DFT results

* ferroelectric orthorhombic HfO2, Sc_Hf center, charge +1, spin 1, about C1 symmetry, nucleus: Sc with 7 O at 2.08 to 2.28 Å, part of the defect, 2.15 Å from the atom with the most spin: DFT-HSE06 (remark: transition-metal guests' couplings missed their lab check; a lower, rearranged state exists; the electron may be partly the host's own) smallest-magnitude principal value of the ⁴⁵Sc hyperfine tensor -11.1 MHz, ⁴⁵Sc A-tensor principal component of intermediate magnitude -11.9 MHz, scandium-45 principal hyperfine parameter of greatest magnitude -12.5 MHz, core-polarisation contribution to A_iso(⁴⁵Sc) 1.27 MHz